Computed values

Calculations on a (100)-oriented surface of orthorhombic Y₂S₂Se (Immm, No. 71) (12.0 Å slab) with HSEsol yield an electron affinity (EA) of 3.02 eV.

With HSE06, we obtain for a (101̄0)-oriented surface of hexagonal YCu₃Ga₂ (P6₃/mmc, No. 194) (7.1 Å slab) (remark: doubtful: it includes the strain energy of another functional's geometry) an E_surf of 1.45 J/m^2.

With r2SCAN+rVV10, we obtain for a (001)-oriented surface of CaC2-type yttrium dicarbide (9.2 Å slab) a density of states within about 0.2 eV of the Fermi energy of 0.358 states/eV per atom.

Calculations on a (100)-oriented surface of tetragonal SrRuPF (P4/nmm, No. 129) (4.0 Å slab) with r2SCAN+SOC (remark: doubtful: it includes the strain energy of another functional's geometry) yield an E_surf of 1.25 J/m^2.

Calculations on the (001) surface of MgZn2 (C2/c) (9.7 Å film) with PBEsol yield a density of states within about 0.2 eV of the Fermi energy of 0.284 states/eV per atom.

With PBEsol, we obtain for Hf2Nb2Zn (I4/mmm) a softest optical mode frequency at q = 0 (negative if unstable) of 78.81 cm^-1.

With r2SCAN, we obtain for substitutional Pt on the Ag site in chalcopyrite AGS (substituted fraction x = 1/8) a net magnetic moment of the simulation cell (spin only) of 0.998 μB and a highest spin magnetic moment among all atomic sites of 0.534 μB.

With r2SCAN+rVV10, we obtain for the (010) surface of Zr2NiS4 (Cm) (7.3 Å film) an electron affinity (EA) of 4.09 eV.

Calculations on substitutional Si on the N site (site 2 of 2) in monoclinic Mg₃HfTi₂N₆ (C2/m, No. 12) (substituted fraction x = 1/18) with DSH yield a calculated widest DOS gap near the Fermi level E_F of 0.331 eV, a calculated ε(lowest unoccupied) − ε(highest occupied) of 0.000 eV, a net magnetic moment of the simulation cell (spin only) of 1 μB and a highest spin magnetic moment among all atomic sites of 0.243 μB.

Calculations on monoclinic CaMgSn₂P₄O₁₆ (C2/m, No. 12) with r2SCAN yield a theoretical density of 3.906 g/cm3, an average nearest-neighbour interatomic distance of 1.618 angstrom, a unit-cell edge length a of 15.75 angstrom, a unit-cell parameter b of 5.291 angstrom, a unit-cell parameter c of 7.997 angstrom and a cell angle beta (conventional cell) of 119.6 degrees.

With PBEsol, we obtain for tetragonal MnCo₄Al₅ (P4/mmm, No. 123) (remark: without LO-TO splitting) a highest optical phonon frequency at Γ of 417 cm^-1.

With r2SCAN, we obtain for orthorhombic SrLa₅Au₆ (Cmmm, No. 65) a unit-cell edge length a of 5.327 angstrom, a unit-cell parameter b of 16.05 angstrom, a unit-cell parameter c of 7.566 angstrom, a theoretical density of 10.08 g/cm3, an average nearest-neighbour interatomic distance of 3.214 angstrom and a smallest interatomic separation of 3.190 angstrom.

With PBEsol, we obtain for substitutional Cu on the Co site in tetragonal W₂RhCo (I4/mmm, No. 139) (substituted fraction x = 1/8) a density of states within about 0.4 eV of the Fermi energy of 0.620 states/eV per atom.

With HSE06, we obtain for the (110) surface of InGaAsSb (P2221) (13.0 Å film) a calculated smallest direct gap of 1.118 eV.

Calculations on LaCoPoO6 (P312) with PBEsol yield a volume of 13.5 Å3/atom.

With PBEsol+DMFT, we obtain for rhombohedral Rh₈AlGa₇ (R3, No. 146) a highest long-lived on-site d-electron moment in the paramagnetic (PM) phase of 0.053 μB, a maximum short-time (τ = 0) d-shell moment of 1.179 μB and a quasiparticle mass renormalization of 1.108.